Compound, Symmetry, Functional, Remark, Formation enthalpy [eV/atom], measured
Cu2GeHfO4, "P-3m1, #164", MACE-MPA-0 (machine-learned potential), -, -1.62, -
half-Heusler LiInSn, -, PBE, -, -0.23, -
Lu2ScAlO6, "I4/m, #87", r2SCAN, -, -3.58, -
Ag5NS4Cl2, "Amm2, #38", r2SCAN, doubtful: it includes the strain energy of another functional's geometry, -0.02, -
Ga4PAs2Sb, Pmm2, PBEsol, -, -0.27, -
SnGe4Si7, "Cm, #8", LDA, doubtful: it includes the strain energy of another functional's geometry, 0.05, -
In5Au2Sb7, "R3m, #160", MACE-MPA-0 (machine-learned potential), -, -0.05, -
PtCo3V2Si2, "Pm, #6", r2SCAN, -, -0.24, -
Ga4P2AsSb, "Cm, #8", MACE-MPA-0 (machine-learned potential), -, -0.30, -
ZnSiPAs, "R3m, #160", PBE, -, -0.09, -
CdCuGeSiO6, "R3, #146", PBEsol, -, -1.65, -
Si2SnGe, "P-4m2, #115", LDA, -, 0.11, -
V2Ru21B6, "Fm-3m, #225", PBE, -, -0.13, -
Sc2InGaN4, "P2/m, #10", r2SCAN, doubtful: it includes the strain energy of another functional's geometry, -1.08, -
α-PbO2-type SnO2, -, r2SCAN, doubtful: it includes the strain energy of another functional's geometry, -1.94, "SnO2 (P42/mnm): formation enthalpy = -570 kJ/mol, or -1.97 eV/atom"
MgSnSb2, "Ima2, #46", PBE, -, -0.05, -
CuFe7C2, "P4/mmm, #123", PET-OMat-S (machine-learned potential), -, 0.17, -
Sc4GaN5, "I4/mmm, #139", PET-MAD-S 1.6+D3(BJ) (machine-learned potential), -, -1.88, -
WVSi, I4mm, revPBE, doubtful: it includes the strain energy of another functional's geometry, -0.19, -
LiAuTe, Fddd, MACE-MPA-0 (machine-learned potential), -, -0.54, -
MgZnO2, Cmmm, PBE, -, -2.03, -
Li6NSb, "P-6m2, #187", SCAN, doubtful: it includes the strain energy of another functional's geometry, -0.37, -
WIr3O8, "R-3, #148", PBEsol, -, -1.14, -
FePtCoNi, "Pmmm, #47", PBE, -, -0.15, -